Simulation summary

N2H4* → NH2NH* + H* on Mo(110) already carrying 8.0 × 10¹⁴ O adatoms/cm², supercell area of 1.12 nm² by RPBE//rev-vdW-DF2 (remark: not checked against measurements) -> surface reaction energy ΔE, each adsorbate in its own cell -0.58 eV
NiCl2* + H* → NiCl* + HCl* on δ-Ni2Si(100) (Ni termination, b < a < c) by r2SCAN+rVV10//rev-vdW-DF2 (remark: this method puts whole depositions too far uphill) -> surface reaction energy ΔE, each adsorbate in its own cell 0.91 eV
bare W(110), reaction HfCl4 → HfCl3* + Cl* at a full inhibitor layer of ethanol (bound by EtOH → C2H5O* + ½ H2; 6.7 per nm²), less one molecule per cell,, 1.48 nm² cell by r2SCAN+rVV10 (remark: not checked against measurements; the inhibitors move aside, over an unknown barrier; the reference layer relaxed to a lower form) -> reaction energy from the separated reactants to the adsorbed products -1.87 eV
decomposition of surface-bound B2 to 2 surface-bound boron atoms on the Rh(211) facet by rev-vdW-DF2 (remark: not checked against measurements) -> surface reaction energy ΔE, each adsorbate in its own cell -1.17 eV
otherwise clean silicon (001) surface with 2×1 periodicity and a single germanium atom immediately below the reaction site, reaction GeH3* → GeH2* + H* (decomposition of an adsorbed fragment; the group's H moves to a surface Si atom that is two bonds from its site, and its Ge atom bonds to a surface Si atom that is three or more bonds from its site) at the two atoms of one dimer (Si-GeH3 and Si-H), 2.36 nm² supercell by rev-vdW-DF2//r2SCAN+rVV10 (remark: not checked against measurements) -> ΔE_r to the product at the lowest-energy site found -0.99 eV
dissociation of adsorbed cyclo[CH(SiI2)CHCHCHCH] into adsorbed Cp and SiI2 on the Si-terminated (10-11) surface of hexagonal MoSi2 by optB88-vdW//rev-vdW-DF2 (remark: not checked against measurements; the surface itself rearranges) -> surface reaction energy ΔE, each adsorbate in its own cell -0.04 eV
otherwise H-covered 4H-SiC(000-1), reaction C2H5* → H* + C2H4(g) (β-hydride elimination; the group's β H atom goes to the C atom that bore the alkyl) at two neighbouring top atoms (C-C2H5 and C-H), 0.98 nm² supercell by ωB97M-V//r2SCAN+rVV10 (remark: not checked against measurements) -> energy change of reaction, final state = separated products 0.92 eV, reaction energy with products still adsorbed 0.73 eV, product desorption energy 0.19 eV
Al(C2H5)Cl(a) → AlCl(a) + C2H5(a), Al3Sc(111), Al/Sc termination by optB88-vdW//rev-vdW-DF2 (remark: this method puts whole depositions too far uphill) -> surface reaction energy ΔE, each adsorbate in its own cell 0.40 eV
elementary step Ru(CH3CH(CH2)CH3)F4* → Ru(CH3C(CH2)CH3)F4* + H* over RuAl(100) with Al termination by RPBE//rev-vdW-DF2 (remark: this method puts whole depositions too far uphill) -> surface reaction energy ΔE, each adsorbate in its own cell -0.05 eV
methylated amorphous SiO2 as a model for SiOCH, with 2.8 Si–CH3 nm⁻² and 1.4 OH nm⁻², reaction O-H* + Si(OH)(OtBu)3 → O-Si(OH)(OtBu)2* + tBuOH (Si(OH)(OtBu)3 = tris(tert-butoxy)(hydroxy)silane), surface cell area 1.45 nm² by r2SCAN+rVV10 (remark: not checked against measurements; one patch of a glass that a learned potential made; the slab may have a lower form) -> reaction energy from the separated reactants to the adsorbed products -1.12 eV, ΔE_rxn (separated reactants → separated products) -0.55 eV, net reaction energy with reactants and products at infinite separation and the surface annealed -0.70 eV, by-product desorption energy 0.57 eV
reaction Ti(CH3CH(CH3)O)3N* + H* → Ti(CH3CH(CH3)O)2N* + CH3CH(CH3)OH* on N/Ti-terminated TiN(100) by rev-vdW-DF2 (remark: this method puts whole depositions too far uphill) -> surface reaction energy ΔE, each adsorbate in its own cell 0.89 eV
bare NiSi(010), in the setting Pnma, whose b is the shortest axis, reaction [C4H9S]* + HfCl4 → Cl* + [C4H9S]HfCl3* at a full inhibitor layer of butanethiol (bound by BuSH → C4H9S* + H*; 4.4 per nm²), 1.13 nm² cell by r2SCAN+rVV10 (remark: not checked against measurements; other bonds change too; the slab has a lower form) -> reaction energy from the separated reactants to the adsorbed products -0.90 eV, ΔE_rxn (separated reactants → separated products) 1.32 eV
NH2/NH-terminated β-Si3N4(0001) (6.0 NH2 nm⁻², 6.0 NH nm⁻²), reaction N-H* + N-SiH3* → (N)2SiH2* + H2 (later ligand exchange; following N-H* + SiH3(NiPr2) → N-SiH3* + HNiPr2; the grafted Si is bonded to one NH of the surface), 1.50 nm² supercell by RPBE//r2SCAN+rVV10 (remark: not checked against measurements) -> energy change of reaction, final state = separated products 0.23 eV, reaction energy with products still adsorbed 0.26 eV, product desorption energy -0.02 eV
MoNCl* + H* → MoN* + HCl* on the Mo/N-terminated β-Mo2N(001) surface by optB88-vdW//rev-vdW-DF2 (remark: this method puts whole depositions too far uphill) -> surface reaction energy ΔE, each adsorbate in its own cell 2.56 eV
Si(100)(2×1)-H, one H atop each dimer atom, etch step (*Ge)2(*SiH)SiH + F2(g) → (*Ge)(*SiH)SiHF + *GeF (F2 breaking the Si-Ge back bond; Ge in place of two of the site's Si neighbours), 1.18 nm² supercell by rev-vdW-DF2//r2SCAN+rVV10 (remark: not checked against measurements) -> reaction energy from the separated reactants to the product -5.98 eV
bare Ru(0001) surface, reaction Mo(C6H6)2 → C12H11Mo* + H* (by C-H scission), surface cell area 1.01 nm² by r2SCAN+rVV10 (remark: not checked against measurements; a structure isn't fully relaxed) -> E(adsorbed products) − E(separated reactants), with the surface annealed -4.14 eV
surface dissociation step CH3NC(CH3)NCH* + * → CH3NC(CH3)NC* + H* on Co/Si-terminated CoSi(100) by RPBE//rev-vdW-DF2 (remark: not checked against measurements) -> surface reaction energy ΔE, each adsorbate in its own cell 0.50 eV
dissociation of adsorbed SiClI3 into SiClI2* and I* on Si-terminated C54 TiSi2(111) by RPBE//rev-vdW-DF2 (remark: not checked against measurements) -> surface reaction energy ΔE, each adsorbate in its own cell -1.02 eV
amorphous Ta2O5 with 4.7 OH/nm², reaction O-H* + MoO2Cl2 → O-MoO2Cl* + HCl at a full inhibitor layer of bis(dimethylamino)dimethylsilane (bound by SiMe2(NMe2)2 + H* → SiC4H12N* + C2H7N; 3.1 per nm²), surface cell area 1.27 nm² by HSE06-D3(BJ)//r2SCAN+rVV10 (remark: not checked against measurements; one patch of a glass that a learned potential made; the separated products may be too high; the slab has a lower form) -> ΔE_rxn (separated reactants → separated products) 0.23 eV
hydroxylated monoclinic ZrO2(-111), with 4.5 bridging OH per nm², reaction O-H* + O-HfCl3* → (O)2HfCl2* + HCl (later ligand exchange; following O-H* + HfCl4 → O-HfCl3* + HCl; the grafted Hf is bonded to two O and one OH of the surface), 1.33 nm² cell by HSE06-D3(BJ)//r2SCAN+rVV10 (remark: not checked against measurements) -> energy change of reaction, final state = separated products 2.24 eV, overall reaction energy to separated products, best site found 1.92 eV, reaction energy with products still adsorbed 1.63 eV, product desorption energy 0.61 eV
the reaction (Cp)* → cyclo[CCHCHCHCH]* + H* on Al-terminated Al3Ta(110) by rev-vdW-DF2 (remark: not checked against measurements) -> surface reaction energy ΔE, each adsorbate in its own cell 0.90 eV
bare Pt(111) surface, reaction MoCl5 → MoCl4* + Cl* at a full inhibitor layer of trimethoxy(propyl)silane (bound by Si(nPr)(OMe)3 → SiC6H15O3* + ½ H2; 1.8 per nm²), surface cell area 1.67 nm² by r2SCAN+rVV10 (remark: not checked against measurements; the inhibitors move aside, over an unknown barrier) -> reaction energy from the separated reactants to the adsorbed products -2.30 eV
surface dissociation step CH3N(CH3)CH2CHN(CH2)CH3* + * → CH3N(CH3)CH2CHN(CH)CH3* + H* on Al/Co-terminated CoAl(110) by r2SCAN+rVV10//rev-vdW-DF2 (remark: not checked against measurements; the slab's lower magnetic state isn't used) -> surface reaction energy ΔE, each adsorbate in its own cell -0.57 eV
phosphosilicate glass (PSG) with P:Si = 1:8 (Si32P4O74 model), reaction Si-O + HCl → Si-Cl + H-O of one molecule with one Si-O bond, at one Si–O–Si linkage of 137°, 1.63 Å breaking bond selected for a low-energy final state, target Si bonded to 4 O, leaving O to 2 Si by rev-vdW-DF2 on r2SCAN+rVV10 geometries (remark: the same calculation in r2SCAN+rVV10 missed its lab check on reaction energies; the glass is a bond-switching model) -> net reaction energy E_rxn (reference: molecule in vacuum and empty glass matrix, negative values favorable) -0.18 eV
porous organosilica glass (SiCOH) with Me/Si = 2/3 (simulation cell: Si27C18O45H54), reaction Si-CH3 + HF → Si-F + CH4 of one molecule with one Si-CH3 bond, for one representative 1.83 Å Si–C bond, attacked Si coordinated by 3 O and 1 C, leaving C by 3 H and 1 Si, at 110°, 110° and 112° to the breaking bond by PBE0-D3(BJ) on r2SCAN+rVV10 geometries (remark: the same calculation in r2SCAN+rVV10 missed its lab check on reaction energies; the glass is a bond-switching model) -> reaction energy E_rxn (w.r.t. the isolated molecule and bare glass, by-product outgassed, negative if downhill) -1.41 eV
surface reaction CH2OH* → CHOH* + H* on the Si-terminated MnP-type RhSi(011) surface (axes b < a < c) by optB88-vdW//rev-vdW-DF2 (remark: not checked against measurements) -> surface reaction energy ΔE, each adsorbate in its own cell 0.39 eV
(0001)-oriented α-Al2O3 with a hydroxylated surface, 15.3 bridge-bonded OH per nm², reaction O-H* + O-SiH2Cl* → (O)2SiH2* + HCl (later ligand exchange; following O-H* + SiH2Cl2 → O-SiH2Cl* + HCl; the grafted Si is bonded to one O of the surface), 1.37 nm² supercell by rev-vdW-DF2//r2SCAN+rVV10 (remark: not checked against measurements) -> energy change of reaction, final state = separated products 0.73 eV, reaction energy with products still adsorbed 0.42 eV, product desorption energy 0.31 eV
surface dissociation step CH3OH* + * → CH2OH* + H* on Al/Rh-terminated RhAl(110) by r2SCAN+rVV10//rev-vdW-DF2 (remark: not checked against measurements) -> surface reaction energy ΔE, each adsorbate in its own cell -0.08 eV
CHCHCHO(a) → CCHCHO(a) + H(a) on the Cu(111) facet by optB88-vdW//rev-vdW-DF2 (remark: not checked against measurements) -> surface reaction energy ΔE, each adsorbate in its own cell 0.40 eV
reaction cyclo[CH(SiH2)CHCHCHCH]* → cyclo[CH(SiH)CHCHCHCH]* + H* on Si-terminated TaSi2(10-12) by RPBE//rev-vdW-DF2 (remark: not checked against measurements) -> surface reaction energy ΔE, each adsorbate in its own cell -0.04 eV
amorphous HfO2 with 6.7 OH/nm², reaction Hf(NMe2)4 → HfC8H24N4(H)* (in which the surface's O-H bond parts, with what it took from the surface in brackets; Hf(NMe2)4 = tetrakis(dimethylamido)hafnium) at a full inhibitor layer of trichloro(propyl)silane (bound by Si(nPr)Cl3 + H* → SiC3H7Cl2* + HCl; 2.5 per nm²), less one molecule per cell,, surface cell area 1.19 nm² by ωB97M-V//r2SCAN+rVV10 (remark: not checked against measurements; a product has no bond to the surface, and might desorb; one patch of a glass that a learned potential made) -> reaction energy from the separated reactants to the adsorbed products -1.16 eV
the reaction MoO(OH)* → MoO* + OH* on Si-terminated Mo3Si(110) by RPBE//rev-vdW-DF2 (remark: this method puts whole depositions too far uphill) -> surface reaction energy ΔE, each adsorbate in its own cell 0.35 eV